Calculated properties

revTPSS predicts that Mn1 Sn4 Te5 (I4) has a net magnetization of 0.50 μ_B/atom.
mBEEF predicts that Sc2Zr3Co2 (P-1) has a DOS within ~0.4 eV of EF of 1.105 states/eV per atom.
rev-vdW-DF2 gives Hf1 N3 Nb1 Ta1 (P3m1) a DOS within ~0.4 eV of EF of 0.272 states/eV per atom.
HSE06 hybrid DFT gives a (100)-oriented surface of Ba1 Pt2 Zn2 (I4/mmm) (6.5 Å film) (remark: doubtful) a workfunction of 3.52 eV.
r2SCAN meta-GGA gives a neutral Al vacancy in Ti3Pd4Al (Pmma) (32-atom cell) a mean outward displacement of first-shell atoms from the defect site of -0.008 Å and a largest host-atom relaxation distance of 0.252 Å.
GGA-PBEsol predicts that neutral v_In (site 2 of 2) in ordered In0.625Ga0.375Te (I4/mmm) (32-atom cell) has a DOS within ~0.4 eV of EF of 0.378 states/eV per atom.
HSE06 hybrid DFT gives neutral v_Se (site 2 of 3) in Cd4 Hg1 S2 Se3 (P1) (30-atom cell) a calculated maximum bandgap in the neighbourhood of the Fermi energy of 1.789 eV and a calculated HOMO-LUMO energy gap ΔEHL of 1.789 eV.
SevenNet-0 (machine-learned potential) predicts that Bi3 I2 Nd2 O8 Sb1 (I4mm) has a GH of 23.52 GPa, an aggregate Young's modulus Y (VRH) of 61.31 GPa, a highest Γ-point phonon frequency of the simulation cell of 520.0 cm⁻¹, an E_mix (ref. NdBi2O4I and NdSb2O4I, both P4/mmm) of -10.08 meV per atom, a νH of 0.303 and a longitudinal sound velocity vl (polycrystalline) of 3.311 km s⁻¹.
GGA-PBEsol gives Bi1 Cd4 Na4 P2 Sb1 (Pm) a volume per atom of 24.7 Å^3/atom.
r2SCAN meta-GGA gives a neutral H interstitial in Au5Ag (Amm2) (36-atom cell) a largest host-atom relaxation distance of 0.098 Å.
r2SCAN meta-GGA gives a (100)-oriented surface of C2 N1 Nb1 Ti2 (I4mm) (9.2 Å film) a DOS within ~0.2 eV of EF of 0.367 states/eV per atom.
r2SCAN meta-GGA gives a thin film exposing the (110) face of Ag1 In1 La1 Sr1 (about 8 Å thick, with Ga for the outermost In) a workfunction of 2.98 eV.